Computed values

- Al3Si33BC36 (Cm): DD-r²SCANH calculated E_gap 3.27 eV
- Co4Mn9O26 (P321): r²SCAN+U+rVV10 (remark: the magnetic order is undecided) largest atom-resolved magnetic moment 2.68 Bohr magnetons, magnetization 0.81 T, energy of the lowest non-ferromagnetic order relative to the ferromagnetic state -1 meV per magnetic atom
- Li11Mg6Al15As4Se8S20 (P-42m): DFT (r2SCAN) D_calc 2.64 g/cm3, energy above the convex hull of competing phases 30 meV atom⁻¹, cohesive energy 4.02 eV per atom
- Fe4Ni5Al10 (I4/m): DFT (PBEsol) D_calc 5.74 g/cm3, energy above the convex hull of competing phases 19 meV atom⁻¹, N(E_F) 0.48 per eV per atom
- RuTeSe (P213), (100) surface: r²SCAN+rVV10 E_surf 1.20 J m⁻²
- Ga2Mo3O12 (P21/c): r²SCAN+U magnetic moment 0.00 μB/atom
- Ni7Pd3Au2 (P-1): DFT (r2SCAN) (remark: the magnetic order is undecided) magnetic moment 0.49 μB/atom
- Rb5AgRh4I18 (P3m1): hybrid DFT (HSE06) calculated E_gap 0.61 eV